We ran binary-encounter-Bethe (BEB) theory on Hartree-Fock orbitals with an ωB97M-V threshold on gaseous BeI2 (name: beryllium diiodide) (remark: this method missed its lab check) and found that its peak total electron-impact ionization cross section is 12.3 Å².
We ran binary-encounter-Bethe (BEB) theory on G0W0 levels//ωB97X-D3(BJ) on gaseous MoMe(CO) (name: carbonyl(methyl)molybdenum) (remark: not checked against measurements) and found that its peak total electron-impact ionization cross section is 13.2 Å² and its electron energy at the peak of the ionization cross section is 70 eV.
When gaseous Te(NMe2)2 (name: bis(dimethylamido)tellurium) is calculated with binary-encounter-Bethe (BEB) theory on Hartree-Fock orbitals with an ωB97M-V threshold (remark: this method missed its lab check), the peak total electron-impact ionization cross section is 20.2 Å².
When gaseous MoMeF2 (name: difluoro(methyl)molybdenum) is calculated with binary-encounter-Bethe (BEB) theory on G0W0 levels//ωB97X-D3(BJ) (remark: not checked against measurements), the peak total electron-impact ionization cross section is 10.7 Å² and the electron energy at the peak of the ionization cross section is 88 eV.